First-principles data

Q: What does r2SCAN+D3(BJ)-ATM give for the (001) face of HfPtSi [Pnma] (18.7 Å thick film) (remark: doubtful: it includes the strain energy of another functional's geometry)?
A: The surface energy is 2.75 J/m².

Q: What does MACE-MPA-0 (machine-learned potential) give for the (100) face of WMoN2 [Imm2] (4.3 Å thick film)?
A: The surface energy is 2.09 J/m².

Task: estimate the DFT-PBE result for the (100) surface of anatase HfO2 [I41/amd] (6.0 Å film) (remark: doubtful: it includes the strain energy of another functional's geometry).
Answer: surface energy 1.05 J/m²

Q: What does DFT-PBE give for the (110) face of CuSn4 [Ccce] (11.3 Å thick film)?
A: The surface energy is 0.42 J/m².

Task: estimate the DFT (LDA) result for the (010) surface of TiGeSi [Imm2] (7.0 Å film) (remark: doubtful: it includes the strain energy of another functional's geometry).
Answer: surface energy 1.92 J/m²

Task: estimate the DFT-PBEsol result for the (010) surface of Au2O3 [Fdd2] (9.6 Å film).
Answer: surface energy 1.31 J/m²

Task: estimate the DFT-PBEsol result for the (110) face of L21 CrCo2Si (7.9 Å thick film).
Answer: surface energy 2.46 J/m²

Q: What does DFT-PBEsol give for the (001) face of GaAl2 [C2/c] (9.2 Å thick film)?
A: The surface energy is 0.85 J/m².

Task: estimate the DFT-PBE result for the (010) face of GeSi2N4 [P21/m] (7.4 Å thick film) (remark: doubtful: it includes the strain energy of another functional's geometry).
Answer: surface energy 2.40 J/m²

Task: estimate the PBE+D3(BJ) result for the (0001) face of t-Te (7.9 Å thick film) (remark: doubtful: it includes the strain energy of another functional's geometry).
Answer: surface energy 0.83 J/m²

Q: What does DFT-PBE give for the (010) face of WMoC [Pna21] (6.1 Å thick film)?
A: The surface energy is 3.11 J/m².

Q: What does DFT-r2SCAN give for the (100) surface of CsCNS [Pnma] (8.2 Å film)?
A: The surface energy is 0.13 J/m².

Task: estimate the DFT-r2SCAN result for the (11-20) surface of hexagonal La2O3 [P-3m1] (7.8 Å film).
Answer: surface energy 1.11 J/m²

Task: estimate the r2SCAN+SOC result for the (111) surface of L12 TiPt3 [Pm-3m] (13.5 Å film) (remark: doubtful: it includes the strain energy of another functional's geometry).
Answer: surface energy 1.86 J/m²

Task: estimate the PET-OMAD-S (machine-learned potential) result for the (100) face of TaWMo [Fmm2] (4.8 Å thick film).
Answer: surface energy 3.57 J/m²

Task: estimate the revPBE result for the (11-20) surface of PdPtTe2 [R3m] (8.0 Å film) (remark: doubtful: it includes the strain energy of another functional's geometry).
Answer: surface energy 0.43 J/m²